Simulation summary

InGa3O6 (R-3, rhombohedral), ordering with R-3 symmetry, 12% of pairs unlike by GFN1-xTB (tight binding) -> ΔE relative to the R3 configuration 22.65 meV per atom
GaAl3O6 (R-3, rhombohedral), ordering with R-3 symmetry, 50% of pairs unlike by DFT-PBE (remark: doubtful: it includes the strain energy of another functional's geometry) -> ΔE relative to the R3 configuration 2.938 meV per atom
In3GaO6 (R32), R32 order with 38% unlike pairs by DFT-PBE -> ΔE relative to the R3 configuration 0.368 meV per atom
Ga3AlO6 (R-3, rhombohedral) by DFT-PBE (remark: doubtful: it includes the strain energy of another functional's geometry) -> ΔE relative to the R3 configuration 1.849 meV per atom
In3ScO6 (R32) by DFT-PBEsol (remark: doubtful: it includes the strain energy of another functional's geometry) -> ΔE relative to the R3 configuration -0.650 meV per atom